First-principles data

| crystal | system | functional | remark | Arrhenius parameter Ea for the rate constant from the adsorbed state at 250 °C [eV] | log k (base 10, k in s⁻¹) for the surface reaction from the adsorbed state at 250 °C | lg of the reactive collision probability at the surface at 250 °C |
|---|---|---|---|---|---|---|
| a-HfO₂ slab with 6.7 surface OH per nm² | reaction [C4H9S]* + HfCpCl3 → Cl* + [C4H9S]Hf(C5H5)Cl2 (HfCpCl3 = trichloro(cyclopentadienyl)hafnium) at a full inhibitor layer of butanethiol (bound by BuSH + OH* → C4H9S* + H2O; 3.3 per nm²), lateral cell area 1.19 nm², under 10 Pa of gas | transition-state theory on HSE06-D3(BJ)//r2SCAN+rVV10 | not checked against measurements; from a constrained structure, not a true saddle; one patch of a glass that a learned potential made; the constraint may raise the top; the products lie above the transition state; with estimated vibrations | 1.23 | 1.3 | -3.0 |